aqueous oxidation of the Si-C bond of Si(OH)3-CH2SiH3 (a cluster model of SiC or SiCO) by peracetic acid, 3 additional explicit water molecules, 1 M etchant, stepwise oxidation; ωB97M-V/SMD//B3LYP-D4 (remark: this method missed its lab check; probably too high, as this functional overestimates saddles with a long O-O bond); Gibbs free energy barrier at 25 °C (largest rise from the reactants or any preceding minimum) 155.6 kJ/mol; common logarithm of the transition-state theory (TST) rate per bond per second in 1 molar etchant at 25 °C -14.5; Eyring log(k2/M⁻¹ s⁻¹) per bond at 25 °C and infinite dilution -14.5
aqueous cleavage of the Si-O bond of Si(CH3)3-OSi(OH)3 (a cluster model of a silylated oxide or low-k film) by water (helped by HF), 3 additional explicit water molecules, 1 M etchant, direct pathway without adduct formation; ωB97M-V/C-PCM//B3LYP-D4 (remark: this method missed its lab check); Gibbs free energy barrier at 25 °C (largest rise from the reactants or any preceding minimum) 117.8 kJ/mol; common logarithm of the transition-state theory (TST) rate per bond per second in 1 molar etchant at 25 °C -7.9
hydrolytic cleavage of the molybdenum–oxygen bond of the MoO₃ model compound MoO₂(OH)-OMoO₂OH facilitated by aqueous NH₃, 3 extra explicit H2O, [etchant] = 1 M, hydrolysis pathway; PBE0-D3(BJ)/SMD//B3LYP-D4 (remark: this method missed its lab check; the metal has fewer neighbors than in many solids, so may react far more easily than its film; the metal may hold too few waters; ωB97M-V's barriers on metals are below measured ones; forms with a further bridge, which can be much lower, were left out); Gibbs free energy barrier at 25 °C (largest rise from the reactants or any preceding minimum) 43.9 kJ/mol; common logarithm of the transition-state theory (TST) rate per bond per second in 1 molar etchant at 25 °C 5.1
Si-H scission by H₃PO₄ (aq., SiH(SiH₃)₂-H cluster for Si), 3 additional explicit water molecules, 1 M etchant, direct pathway without adduct formation; LC-ωPBE-D3(BJ)/SMD//B3LYP-D4 (remark: this method missed its lab check); Gibbs free energy barrier at 25 °C (largest rise from the reactants or any preceding minimum) 110.5 kJ/mol; common logarithm of the transition-state theory (TST) rate per bond per second in 1 molar etchant at 25 °C -6.6
the aqueous cleavage of the Si-N bond of Si(OSi(OH)3)(OH)2-NHSiH3 (a cluster model of nitride with silica on it) by water, 3 further explicit waters, in pure water, an alternative to the lowest path found, associative path; ωB97M-V/SMD//B3LYP-D4 (remark: this method missed its lab check; ωB97M-V's Si-N barriers are far below those from measured etch rates); Gibbs free energy barrier at 25 °C (largest rise from the reactants or any preceding minimum) 80.5 kJ/mol
HF-induced scission of the Si–O linkage of Si(OH)F₂-OH in the aqueous phase, 3 extra explicit H2O, [etchant] = 1 M, associative pathway; DLPNO-CCSD(T)/CBS//B3LYP-D4 plus ωB97M-V/SMD solvation (remark: this method missed its lab check); Gibbs free energy barrier at 25 °C (largest rise from the reactants or any preceding minimum) 39.7 kJ/mol; common logarithm of the transition-state theory (TST) rate per bond per second in 1 molar etchant at 25 °C 5.8
the aqueous cleavage of the Sc-N bond of Sc(OH)2(H2O)-NHSc(OH)2(H2O) (a cluster model of ScN) by OH⁻, 3 further explicit waters, etchant at 1 mol/L, hydrolysis; r2SCAN-D4/SMD//B3LYP-D4 (remark: this method missed its lab check; the metal has fewer neighbors than in many solids, so may react far more easily than its film; the metal may hold too few waters; ωB97M-V's barriers on metals are below measured ones; forms with a further bridge, which can be much lower, were left out); Gibbs free energy barrier at 25 °C (largest rise from the reactants or any preceding minimum) 33.9 kJ/mol; common logarithm of the transition-state theory (TST) rate per bond per second in 1 molar etchant at 25 °C 6.9
oxidative reaction of H₂O₂ with the Si–H bond of SiH(GeH₃)F–H (a molecular model of SiGe) in aqueous medium, 3 additional explicit water molecules, 1 M etchant, stepwise oxidation; DLPNO-CCSD(T)/CBS//B3LYP-D4 plus ωB97M-V/SMD solvation (remark: this method missed its lab check); Gibbs free energy barrier at 25 °C (largest rise from the reactants or any preceding minimum) 108.2 kJ/mol; common logarithm of the transition-state theory (TST) rate per bond per second in 1 molar etchant at 25 °C -6.2